DFT results

* H interstitial near the Al2SiO5/GaN(0001) interface, 2.3 Å into the amorphous Al2SiO5 from interface 2, the N face, (000-1), of GaN against Al2SiO5, bonded to 2 O at charge +1, bonded to 1 Al at charge -1, Fermi level at the VBM of GaN, against H2 molecules: HISS (remark: one site in one model; not checked against measurements) E^f (q = +1) -2.57 eV, E^f (q = -1) 3.56 eV
* reaction NiCp2* → Ni(Cp)* + (Cp)* on Ni/Si-terminated NiSi(111) precovered with 2.6 H per nm², 1.54 nm² cell: r2SCAN+rVV10//rev-vdW-DF2 (remark: the same calculation in rev-vdW-DF2 missed its lab check on clean surfaces' barriers; DFT didn't follow the whole path; the clean surface's value is doubtful) change in apparent activation energy relative to the clean surface, both measured from the gas phase 0.37 eV
* amorphous In-Zn-O with In:Zn = 1:5, O atom (bonded to 1 In and 3 Zn; 3.36 Å from the defect) at an O vacancy holding two H (charge 0; as two H on metals; the missing O was bonded to 2 In and 2 Zn; nearest metals Zn at 2.1 Å, Zn at 2.1 Å, In at 2.2 Å, In at 2.8 Å and Zn at 3.2 Å): LAK on r2SCAN geometries (remark: such values missed their lab check; a learned potential made the glass) ¹⁷O quadrupole coupling constant (C_Q) 2.15 MHz
* monoclinic HfO2 [P21/c], vanadium (V, which isn't a vacancy) on Hf's site, charge -2, spin 3/2, about C1 symmetry: DD-PBE0 on HSE06 geometries combined contribution of all hafnium atoms to the net spin magnetisation 0.06 electrons, combined contribution of all oxygen atoms to the net spin magnetisation 0.26 electrons, combined contribution of all vanadium atoms to the net spin magnetisation 2.69 electrons
* a-In–Ga–Zn–O with cation ratio In:Ga:Zn = 5:1:6, Zn atom (bonded to 4 O; 3.14 Å from the defect) at an O vacancy holding two H (charge +2; as one H on metal and a hydroxyl; the missing O was bonded to 1 In and 2 Zn; nearest metals Zn at 1.9 Å, Zn at 2.0 Å, In at 2.2 Å, Zn at 2.7 Å and Zn at 3.1 Å): r²SCAN (remark: not checked against measurements; a learned potential made the glass; without the cell's charged background, about 0.2 eV higher per unit of positive charge; with the core hole its sign may differ) initial-state Zn 1s core-level binding energy shift relative to the Zn average in the defect-free film 0.00 eV, initial-state contribution to the Zn 1s binding energy shift, referenced to the same atom with no defect present 0.04 eV
* AlP (F-43m) with Ge on 3.12% of the Al sites (7.6×10²⁰ cm⁻³), periodic array of neutral dopants, at the undoped r2SCAN lattice, no spin-orbit coupling: LAK on r2SCAN geometries (remark: not checked against measurements; dopant states pin the Fermi level, so the carrier count is an estimate) total moment μ_tot per dopant 0.66 Bohr magnetons, atom-resolved magnetic moment M(Ge) 0.12 Bohr magnetons, contribution of Ge's neighbours to the magnetic moment 0.14 Bohr magnetons
* bond-breaking step RuF5* → RuF4* + F* on oxygen-precovered ruthenium (0001), 9.8 O nm⁻², 1.02 nm² cell: optB88-vdW//rev-vdW-DF2 (remark: the same calculation in rev-vdW-DF2 missed its lab check on clean surfaces' barriers) activation energy (Ea) relative to the adsorbed reactant state 0.99 eV, transition-state energy relative to the gas-phase reactant -1.30 eV
* CuAu-ordered GaAlAs2 [P-4m2], Co on Ga's site, an ordered alloy: r²SCAN (remark: this charge state isn't settled) cobalt Bader net charge at a total defect charge of 0 0.52 e
* the second intermediate in the aqueous cleavage of the Si-O bond of SiF3-OGa(OH)2(H2O) (a cluster model of a silicate of Ga) by water, 3 further explicit waters, in pure water, associative path; at this point: adduct: ωB97M-V/SMD//B3LYP-D4 Wiberg bond index of the Si–O bond to the leaving group 0.58, central Si atomic charge (IAO) 2.02 e, charge of the departing O atom in the intrinsic atomic orbital basis -0.83 e
* ZnF2(110) with one added ZnF2 unit, ligand transfer F* + Sn(acac)2 → acac* + SnF(acac), which hands acac to the added Zn atom (originally bonded to 5 F), 1.65 nm² cell: rev-vdW-DF2//r2SCAN+rVV10 (remark: not checked against measurements) energy of the separated products relative to the separated reactants -1.09 eV, reaction energy from the separated reactants to the adsorbed products, before desorption -1.37 eV, desorption energy (E_des) of the gas-phase product 0.28 eV
* HCOO adsorbed on the (111) surface of Ir precovered with 2.5 Me-amd per nm², 1.61 nm² cell, Me-amd: N,N'-dimethylacetamidinate: RPBE//rev-vdW-DF2 (remark: the same calculation in rev-vdW-DF2 missed its lab check on clean surfaces; the clean surface's cell may differ in width) E_ads − E_ads(clean surface), positive if weaker 0.14 eV
* α-cristobalite SiO2(101) with 4.9 single silanols per nm², band of the Si-O stretch of O bonded to Hf and Si (mixed with the Hf-O stretch of O bonded to Hf and Si; one mode per cell) at the reacting site before the step O-HfCl3* + glycol → O-HfCl2(OCH2CH2OH)* + HCl (earlier: HfCl4 binds at O-H and loses Cl as HCl), 1.6 nm² cell: rev-vdW-DF2 (remark: not checked against measurements) absolute IR intensity A per cell (E-field perpendicular to the surface) 400 km/mol